Calculations on AlGe3O8 in Immm, orthorhombic with DFT-r2SCAN yield an average volume per atom of 9.3 Å³ per atom. Calculations on GeSi3 in I-42d (temperature: 300) with Boltzmann equation in the hybrid HSE06 yield an average lattice thermal conductivity at 300 K (HSE06) of 71.9 W/m-K, a HSE06 Boltzmann-transport lattice thermal conductivity κl along the poorest-conducting direction at 300 K of 67.82 W/m-K, a κL,max/κL,min at 300 K (HSE06, BTE) of 1.09, an average phonon broadening relative to mode frequency at 300 K from the BTE with the HSE06 hybrid functional of 0.33 % and a κC/(κP + κC) at 300 K (phonon BTE, HSE06) of 0.33 %. In the lab, Si0.75Ge0.25 (alloy, amorphous) shows a thermal conductivity of 0.76 W/(m K) (298 K, sputtered film, out-of-plane). Calculations on wurtz-stannite Ag2CdGeS4 with HSEsol yield an average volume per atom of 22.3 Å³ per atom. With DFT-r2SCAN, we obtain for CuBe2 in I4/mmm, tetragonal a modulus of rigidity (G) of 95 GPa and a Young modulus of 235 GPa. Calculations on Ba2AgInP2H2 in Pmna, orthorhombic with DFT-HSE06 yield a computed bandgap energy of 1.68 eV. Calculations on GeIrSe in P21/c with r²SCAN+rVV10 yield a computed smallest direct band-gap energy Eg,dir of 1.28 eV. With DFT-r2SCAN, we obtain for the (100) facet of CrMnCo4GaSn in P4/mmm, tetragonal a surface energy γ of 1.95 J/m2. With DFT-PBEsol, we obtain for NaAlO2 in P21/c a bulk modulus B of 73 GPa. Calculations on PbReO4F in P-1, triclinic with r²SCAN+rVV10 yield a modulus of rigidity (G) of 11 GPa and a Young modulus of 28 GPa. Calculations on MgCu3 in Pm-3m, cubic with DFT-r2SCAN yield a charge-current spin polarization Pj (majority spin positive) of 0.00 %, a ħω_p (minimum over directions) of 8.75 eV, a largest plasma energy ħω_p along any direction of 8.75 eV, a ρλ product of 7.3 10⁻¹⁶ Ω m², a ρλ along the best axis of 7.3 10⁻¹⁶ Ω m² and a highest ρλ among the transport axes of 7.3 10⁻¹⁶ Ω m². With DFT-r2SCAN, we obtain for Ba7Cd2Zn4Hf4O21 in I-4m2, tetragonal a modulus of rigidity (G) of 36 GPa and a Young modulus of 95 GPa. Calculations on Al6O3(PO4)4 in C2, monoclinic with PBE0 yield a computed smallest direct band-gap energy Eg,dir of 7.66 eV, a density ρ of 2.58 g/cc and a formation energy ΔEcp relative to the most competing phases of 43 meV per atom.